Calculated properties

crystal  system  theory  remark  fraction of reflected electrons with conserved in-plane wavevector  fraction of electrons reflected into a different band
Si-terminated C54 TiSi2(010) with one adsorbed Cl atom per cell  cut with its top layer 0.72 Å above the next (Ti) layer, 163 Å² surface cell, with a the shortest axis and c the longest  r²SCAN  not checked against measurements; the bare face reconstructs in this cell  0.67  0.39
hcp Ru(11-20) surface with a single N adatom per surface supercell  surface area per cell: 80 Å²  r²SCAN  not checked against measurements  0.68  0.51
H-adsorbed NiAl(111) (CsCl prototype, Al-terminated, one adsorbate atom per supercell)  surface area per cell: 128 Å²  r²SCAN  not checked against measurements  0.92  0.09
D022 Al3Ti(112) with a flat, clean surface  110 Å² surface cell  r²SCAN  not checked against measurements  1  0.21
(110)-oriented θ-CuAl2 surface ending in a layer of Al and bearing a single Cl adatom in each cell  cut with its top layer 1.35 Å above the next (Al) layer, termination variant 1, 163 Å² surface cell  r²SCAN  not checked against measurements  0.87  0.22
D019 Al3Y(0001) with one adsorbed F atom per cell  137 Å² surface cell  r²SCAN  not checked against measurements; includes a change of the whole surface's reconstruction  0.46  0.41
MnP-type NiSi(010) under a thin melt-quenched TiN layer  layer of 44 atoms per nm², mean of 2 samples, 114 Å² surface cell  r²SCAN  not checked against measurements; a learned potential made the layer; so thin a layer can crystallize, which makes the result depend on the cell; a lower electronic state was found but not used  0.39  0.57
fcc Al(111) capped with a thin melt-quenched Ta layer  areal atomic density of layer 29 nm⁻², 2 samples averaged, 111 Å² periodic surface cell  r²SCAN  not checked against measurements; a learned potential made the layer; so thin a layer can crystallize, which makes the result depend on the cell  0.19  0.12
MnP-type NiSi(010) roughened by a compact island of about half a monolayer of its own atoms  surface area per cell: 114 Å²  r²SCAN  not checked against measurements  0.34  0.60
Si3N4-capped NiSi(010) in the MnP structure, thin cap generated by melt-quench  areal atomic density of layer 49 nm⁻², 2 samples averaged, 114 Å² periodic surface cell  r²SCAN  not checked against measurements; a learned potential made the layer  0.34  0.61
fluorite CoSi2(110) roughened by a half-monolayer strip of its own atoms between two straight steps  distance between step edges ≈ 15.9 Å, surface repeat unit of 120 Å²  r²SCAN  not checked against measurements; the bare face reconstructs in this cell  0.39  0.39
NiSi2(111) (CaF2 structure type, Si termination) + 1 adsorbed C atom per surface unit of the calculation  as-cut spacing of 0.78 Å from the top layer to the (Ni) layer below, A = 151 Å² per surface cell  r²SCAN  not checked against measurements  0.78  0.31
Os2Al3-type Ru2Al3(110) roughened by a half-monolayer strip of its own atoms between two straight steps  steps about 14.3 Å apart, 124 Å² surface cell  r²SCAN  not checked against measurements  0.46  0.45
D022 Al3Hf(112) under a thin melt-quenched Al2O3 layer  areal atomic density of layer 52 nm⁻², 2 samples averaged, 116 Å² periodic surface cell  r²SCAN  not checked against measurements; a learned potential made the layer  0.40  0.31
MnP-type RhSi(010) with one adsorbed N atom per cell  142 Å² surface cell  r²SCAN  not checked against measurements  0.78  0.41
atomic hydrogen adsorbed on L12-structured Al3Zr(111) at one atom per cell  surface area per cell: 116 Å²  r²SCAN  not checked against measurements; a wider cell would probably scatter more  0.94  0.22